DFT results

| formula | symmetry | system | theory | remark | result |
|---|---|---|---|---|---|
| Ta<sub>4</sub>Ir<sub>5</sub>Zn | No. 123 | - | vdW-DF | doubtful: it includes the strain energy of another functional's geometry | enthalpy of formation -0.53 eV per atom |
| CdZn<sub>2</sub>STe<sub>2</sub> | No. 21 | - | TASK | - | calculated width of the largest electronic gap close to E<sub>F</sub> 0.922 eV; calculated energy separation between the highest filled and lowest empty states 0.922 eV |
| Ni<sub>2</sub>AgCuAl<sub>6</sub> | No. 156 | (11-20) surface, 8.2 Å film | mBEEF | - | work function 4.71 eV |
| BaPt<sub>2</sub>Sb<sub>2</sub> | No. 12 | - | DFT (LDA) | - | DOS within ~0.2 eV of E<sub>F</sub> 0.562 states/eV per atom |
| BeCdSe2 | P-4m2 | neutral Be vacancy, 32-atom cell, from the pure elements | DFT-r2SCAN | - | defect formation energy 3.50 eV |
| Pt6Ge3Si | Amm2 | (010) surface, 3.5 Å film | DFT-PBEsol | - | CBM depth below vacuum 4.77 eV |
| Cd<sub>3</sub>HgSe<sub>4</sub> | No. 26 | (110) surface, 11.3 Å film | DFT-r2SCAN | - | calculated energy band gap 1.46 eV |
| BaMg<sub>2</sub>AgGe | No. 107 | Ge<sub>Ag</sub> (q = 0) center, 25-atom cell | DFT-r2SCAN | - | DOS within ~0.4 eV of E<sub>F</sub> 0.358 states/eV per atom |
| HfTiN<sub>2</sub> | No. 164 | (10-10) surface, 3.6 Å film | DFT (LDA) | doubtful: it includes the strain energy of another functional's geometry | surface energy 3.35 J/m^2 |
| Al<sub>2</sub>PAs | No. 122 | - | DFT-r2SCAN | - | mean atomic volume 21.6 Å³ per atom |
| Hf<sub>10</sub>In<sub>3</sub>Sb<sub>3</sub> | No. 189 | Ga<sub>In</sub> center, 1 in 6 | DFT-HSE06 | - | ΔE<sub>sub</sub> -0.85 eV |
| NbNiGe | Pnma | (100) surface, 9.4 Å film | DFT (LDA) | doubtful: it includes the strain energy of another functional's geometry | surface energy 3.12 J/m^2 |